With r²SCAN, we obtain for the recoil ejection of H from the surface of initially bare Mo(110), then modified (added H: 7.2 per nm²) (kick along the outward normal to the H atom, which has 3 H-Mo bonds to the surface and is outermost, 0.84 nm² cell at 0 K) (remark: this method missed its lab check on differences between elements' cohesive energies) an E_removal (neutral H to infinite separation, unrelaxed) of 3.21 eV.
With PBEsol on r2SCAN geometries, we obtain for the recoil ejection of WH from the surface of H-modified W(110) (10.6 H nm⁻² added to the bare surface) (kick along the outward normal to the group WH as a whole with ligands that it shared with its neighbours, which has 10 W-W, 2 W-H and 2 H-W bonds to the surface and whose W lies 1.06 Å below the highest atom, 0.85 nm² cell at 0 K) (remark: the same calculation in r2SCAN missed its lab check on differences between elements' cohesive energies) an energy to remove a neutral WH fragment to infinity without any relaxation of 11.93 eV.
Calculations on the recoil ejection of Cl from the surface of initially bare α-quartz SiO2(0001), closed by siloxane bridges, then modified (added HCl: 0.7 per nm²) (kick along the outward normal to the Cl atom, which has 1 Cl-Si bond to the surface and is outermost, 1.44 nm² cell at 0 K) with RPBE on r2SCAN geometries (remark: not checked against measurements) yield an E_removal (neutral Cl to infinite separation, unrelaxed) of 4.74 eV.
Calculations on the recoil ejection of O from the surface of bare amorphous InGaZnO4 (kick along the outward normal to the O atom, which has 1 O-Zn and 2 O-Ga bonds to the surface and lies 0.90 Å below the highest atom, 1.16 nm² cell at 0 K) with r2SCAN+rVV10 on r2SCAN geometries (remark: not checked against measurements; a learned potential made the glass) yield an E_removal (neutral O to infinite separation, unrelaxed) of 7.41 eV.
With r²SCAN, we obtain for the recoil ejection of C from the surface of 4H-SiC(0001), with one H on each top Si atom (kick 25° from the outward normal at a random open azimuth to the C atom, which has 4 C-Si bonds to the surface and lies 2.10 Å below the highest atom, 0.98 nm² cell at 0 K) (remark: not checked against measurements) an E_removal (neutral C to infinite separation, unrelaxed) of 13.23 eV.
With r²SCAN, we obtain for the recoil ejection of Ge from the surface of dimerized Si0.5Ge0.5(100) (2×1) with one H adsorbed on every dimer atom (kick along the outward normal to the Ge atom, which has 3 Ge-Ge and 1 Ge-Si bonds to the surface and lies 2.66 Å below the highest atom, 1.22 nm² cell at 0 K) (remark: not checked against measurements) an E_removal (neutral Ge to infinite separation, unrelaxed) of 7.79 eV.
Calculations on the recoil ejection of Ga(OH) from the surface of OH/H-terminated GaAs(110) surface, with one OH atop every topmost Ga and one H atop every topmost As (kick along the outward normal to the group Ga(OH) as a whole, which has 3 Ga-As bonds to the surface and whose Ga lies 1.94 Å below the highest atom, 1.35 nm² cell at 0 K) with HSE06 on r2SCAN geometries (remark: not checked against measurements) yield an energy to remove a neutral Ga(OH) fragment to infinity without any relaxation of 4.30 eV.
With RPBE on r2SCAN geometries, we obtain for the recoil ejection of Sn from the surface of unterminated rutile SnO2(110) (kick along the outward normal to the Sn atom, which has 5 Sn-O bonds to the surface and lies 1.59 Å below the highest atom, 1.29 nm² cell at 0 K) (remark: not checked against measurements) an E_removal (neutral Sn to infinite separation, unrelaxed) of 12.48 eV.
With r²SCAN, we obtain for the recoil ejection of CuI from the surface of I-modified Cu(111) (1.5 I nm⁻² added to the bare surface) (kick along the outward normal to the group CuI as a whole with ligands that it shared with its neighbours, which has 9 Cu-Cu and 2 I-Cu bonds to the surface and whose Cu lies 2.22 Å below the highest atom, 0.66 nm² cell at 0 K) (remark: this method missed its lab check on differences between elements' cohesive energies) an energy to remove a neutral CuI fragment to infinity without any relaxation of 4.84 eV.
Calculations on the recoil ejection of AlCl from the surface of Cl-modified Al(100) (12.6 Cl nm⁻² added to the bare surface) (kick along the outward normal to the group fragment of 1 Al and 1 Cl as a whole with ligands that it shared with its neighbours, which has 4 Al-Al and 1 Cl-Al bonds to the surface and whose Al lies 3.74 Å below the highest atom, 1.27 nm² cell at 0 K) with r²SCAN (remark: this method missed its lab check on differences between elements' cohesive energies) yield a frozen-atom removal energy (to take neutral fragment of 1 Al and 1 Cl far away with every atom frozen) of 3.79 eV.
Calculations on the recoil ejection of H from the surface of rearranged form of bare monoclinic HfO2(001), then modified (added HCl: 0.9 per nm²) (kick along the outward normal to the H atom, which has 1 H-O bond to the surface and is outermost, 1.06 nm² cell at 0 K) with r2SCAN+rVV10 on r2SCAN geometries (remark: not checked against measurements) yield an E_removal (neutral H to infinite separation, unrelaxed) of 5.34 eV.
With PBEsol on r2SCAN geometries, we obtain for the recoil ejection of H from the surface of (100) silicon substrate, originally bare with buckled dimers in a p(2×2) pattern, that has taken up 0.8 × 10¹⁴ HCl/cm² (kick along the outward normal to the H atom, which has 1 H-Si bond to the surface and lies 0.49 Å below the highest atom, 1.18 nm² cell at 0 K) (remark: the same calculation in r2SCAN missed its lab check on differences between elements' cohesive energies) an E_removal (neutral H to infinite separation, unrelaxed) of 3.47 eV.
With r2SCAN+rVV10 on r2SCAN geometries, we obtain for the recoil ejection of C from the surface of diamond(111), with one H on each top C atom (kick along the outward normal to the C atom, which has 4 C-C bonds to the surface and lies 1.59 Å below the highest atom, 0.88 nm² cell at 0 K) (remark: the same calculation in r2SCAN missed its lab check on differences between elements' cohesive energies) an E_removal (neutral C to infinite separation, unrelaxed) of 15.32 eV.
With HSE06 on r2SCAN geometries, we obtain for the recoil ejection of O from the surface of rearranged form of fluorinated wurtzite ZnO(10-10), with F (kick 25° from the outward normal at a random open azimuth to the O atom, which has 3 O-Zn bonds to the surface and lies 1.73 Å below the highest atom, 1.34 nm² cell at 0 K) (remark: not checked against measurements) an E_removal (neutral O to infinite separation, unrelaxed) of 6.41 eV.
Calculations on the recoil ejection of SO from the surface of monolayer of MoS2, then modified (S replaced by 2 O: 2.9 per nm²) (kick along the outward normal to the group SO as a whole, which has 2 S-O bonds to the surface and whose S lies 0.87 Å below the highest atom, 1.40 nm² cell at 0 K) with RPBE on r2SCAN geometries (remark: not checked against measurements) yield an energy to remove a neutral SO fragment to infinity without any relaxation of 2.49 eV.
With r²SCAN, we obtain for the recoil ejection of H from the surface of hydrogen-terminated germanium (100) in the 2×1 reconstruction (one H at each end of every dimer) (kick 50° from the outward normal at a random open azimuth to the H atom, which has 1 H-Ge bond to the surface and is outermost, 1.28 nm² cell at 0 K) (remark: this method missed its lab check on differences between elements' cohesive energies) an E_removal (neutral H to infinite separation, unrelaxed) of 3.16 eV.
With PBEsol on r2SCAN geometries, we obtain for the recoil ejection of SiO3 from the surface of β-Si3N4(10-10) surface, modified from bare by replacing 2 N with 3 O (6.0 nm⁻²) (kick along the outward normal to the group SiO3 as a whole with ligands that it shared with its neighbours, which has 1 Si-O and 3 O-Si bonds to the surface and whose Si lies 2.42 Å below the highest atom, 1.32 nm² cell at 0 K) (remark: not checked against measurements) an energy to remove a neutral SiO3 fragment to infinity without any relaxation of 20.24 eV.
Calculations on the recoil ejection of AlF from the surface of AlN(10-10), with one F on each top Al and one H on each top N (kick along the outward normal to the group AlF as a whole, which has 3 Al-N bonds to the surface and whose Al lies 1.56 Å below the highest atom, 0.93 nm² cell at 0 K) with r2SCAN+rVV10 on r2SCAN geometries (remark: not checked against measurements) yield an energy to remove a neutral AlF fragment to infinity without any relaxation of 9.50 eV.
Calculations on the recoil ejection of F from the surface of initially bare MgO(100), then modified (O replaced by 2 F: 0.7 per nm²) (kick along the outward normal to the F atom, which has 5 F-Mg bonds to the surface and lies 1.86 Å below the highest atom, 1.41 nm² cell at 0 K) with PBEsol on r2SCAN geometries (remark: not checked against measurements) yield an E_removal (neutral F to infinite separation, unrelaxed) of 7.53 eV.
Calculations on the recoil ejection of Al2Cl5 from the surface of hydroxylated α-Al2O3(0001), with 15.3 bridging OH per nm², then modified (OH replaced by Cl: 15.3 per nm²) (kick along the outward normal to the group Al2Cl5 as a whole, which has 2 Al-Cl bonds to the surface and whose Al lies 1.71 Å below the highest atom, 1.37 nm² cell at 0 K) with PBEsol on r2SCAN geometries (remark: not checked against measurements) yield an energy to remove a neutral Al2Cl5 fragment to infinity without any relaxation of 4.70 eV.
Calculations on the recoil ejection of Cl from the surface of Cl-modified Ru(0001) (15.9 Cl nm⁻² added to the bare surface) (kick along the outward normal to the Cl atom, which has 1 Cl-Ru bond to the surface and is outermost, 0.76 nm² cell at 0 K) with r2SCAN+rVV10 on r2SCAN geometries (remark: the same calculation in r2SCAN missed its lab check on differences between elements' cohesive energies) yield an E_removal (neutral Cl to infinite separation, unrelaxed) of 2.85 eV.
With RPBE on r2SCAN geometries, we obtain for the recoil ejection of B from the surface of unsupported ML h-BN (kick 50° from the outward normal at a random open azimuth to the B atom, which has 3 B-N bonds to the surface and is outermost, 4.06 nm² cell at 0 K) (remark: not checked against measurements) an E_removal (neutral B to infinite separation, unrelaxed) of 15.95 eV.
With r2SCAN+rVV10 on r2SCAN geometries, we obtain for the recoil ejection of TiF from the surface of initially clean TiN(100) with 11.2 F atoms added per nm² (kick along the outward normal to the group TiF as a whole, which has 5 Ti-N bonds to the surface and whose Ti lies 1.76 Å below the highest atom, 0.71 nm² cell at 0 K) (remark: not checked against measurements) an energy to remove a neutral TiF fragment to infinity without any relaxation of 8.72 eV.
With r²SCAN, we obtain for the recoil ejection of S from the surface of two-dimensional WS2 monolayer (kick 50° from the outward normal at a random open azimuth to the S atom, which has 3 S-W bonds to the surface and is outermost, 1.39 nm² cell at 0 K) (remark: not checked against measurements) an E_removal (neutral S to infinite separation, unrelaxed) of 6.27 eV.